DFT results

PET-OMAD-S+D3(BJ) (machine-learned potential) gives monoclinic SbIn₃S₄Te₂ in Cm, No. 8 (-0.8% uniaxial deformation along [001]) a volume of 28.8 Å³/atom.